## SrInAlGe2 (P3m1), Tl substituting for Al, 1 in 9
rev-vdW-DF2 results
remark: doubtful: it includes the strain energy of another functional's geometry
substitutional energy: 0.6 eV

## La4Zn3Si5 (No. 187), Hg_Zn center (site 2 of 2), 1 in 9
r²SCAN+SOC results
remark: doubtful: it includes the strain energy of another functional's geometry
substitutional energy: 0.2 eV

## TaSe2 (No. 187), Bi_Se center (site 3 of 4), 1 in 24
r²SCAN+D3(BJ) results
substitutional energy: 2.4 eV

## ordered Sn0.5Ge0.5 (No. 8), P_Ge center (next to 2 Ge and 2 Sn), 1 in 18
r²SCAN+SOC results
remark: doubtful: it includes the strain energy of another functional's geometry
substitutional energy: 0.4 eV

## β-W, Na_W center (14-fold site), 1 in 32
r²SCAN+SOC results
remark: doubtful: it includes the strain energy of another functional's geometry
substitutional energy: 4.4 eV

## ScPd6Sb (No. 123), Ge_Sb center, 1 in 4
PBEsol results
substitutional energy: 0.2 eV

## LaYAl2 (No. 123), Ga_Al center, 1 in 16
optB88-vdW results
remark: doubtful: it includes the strain energy of another functional's geometry
substitutional energy: -0.3 eV

## SrCu2Al3 (No. 63), Sn_Al center (7-fold site), 1 in 12
PBEsol results
substitutional energy: 0.1 eV

## stannite-type Cu2ZnGeTe4, Co_Cu center, 1 in 8
MS1 results
remark: doubtful: it includes the strain energy of another functional's geometry
substitutional energy: 0.3 eV

## Ta7Mo (No. 10), Nb_Ta center (site 2 of 4), 1 in 28
r²SCAN+SOC results
substitutional energy: 0.0 eV

## Pd3In2S2 (No. 166), N_S center, 1 in 8
PBEsol results
substitutional energy: 2.3 eV

## Au3NbTe4 (P-43m), As substituting for Te, 1 in 16
r2SCAN results
remark: doubtful
substitutional energy: 0.7 eV

## K2Pt (Fm-3m), Cs substituting for K, 1 in 16
HSE06 results
substitutional energy: 0.0 eV

## CsCl-type CoFe, Pb_Fe center, 1 in 16
r2SCAN results
substitutional energy: 2.5 eV

## C15 TaV2 (No. 227), Sb_V center, 1 in 16
HSE06 results
substitutional energy: -1.3 eV

## Pb4Sn2Se5Te (No. 156), Na_Pb center (site 1 of 4), 1 in 12
r²SCAN+rVV10 results
remark: doubtful: it includes the strain energy of another functional's geometry
substitutional energy: -0.8 eV

## Na2TiGeO5 (No. 129), In_Ge center, 1 in 4
r²SCAN+D3(BJ)-ATM results
substitutional energy: 3.7 eV

## ZrNi4Ag (No. 216), Au_Ag center, 1 in 4
optB88-vdW results
remark: doubtful: it includes the strain energy of another functional's geometry
substitutional energy: -0.6 eV

## Ti3NbMn4 (No. 47), Ta_Ti center (14-fold site), 1 in 12
HSE06 results
substitutional energy: -0.7 eV

## Ti4InBiN2 (No. 187), B_N center, 1 in 8
PBEsol results
substitutional energy: 2.3 eV

## BaSrHgSn (No. 216), Si_Sn center, 1 in 8
r²SCAN+D3(BJ)-ATM results
substitutional energy: 1.0 eV

## TaCr2 (No. 227), Mn_Ta center, 1 in 8
r2SCAN results
substitutional energy: 0.8 eV

## Zr6C2N (P-31m), Ti substituting for Zr, 1 in 18
PBEsol results
substitutional energy: 0.2 eV

## Ta2W3TiC6 (No. 99), N_C center (next to 4 Ta and 2 W), 1 in 24
BEEF-vdW results
remark: doubtful: it includes the strain energy of another functional's geometry
substitutional energy: -0.6 eV